1. HfZrO4 in P-1, Ta on Zr's site, an ordered alloy, with the pure elements as reservoirs: r2SCAN with HSE06 band edges (remark: not checked against measurements) formation energy for E$_{F}$ in the middle of the band gap 1.40 eV, lowest-formation-energy charge state at midgap 1 e
2. otherwise uncovered (10$\bar{1}$0) surface of Al$_{0.25}$Ga$_{0.75}$N, reaction CH3* + H* → CH4(g) (recombinative desorption) at two bonded surface atoms (Ga-CH3 and N-H), 1.29 nm² surface cell: r2SCAN+rVV10 (remark: one random arrangement of the alloy) net charge of the reacting Ga atom from Bader analysis of the transition state 1.65 e, net charge of the reacting N atom from Bader analysis of the transition state -1.85 e, net charge of the reacting H atom from Bader analysis of the transition state 0.34 e, net charge of the reacting C atom from Bader analysis of the transition state -0.47 e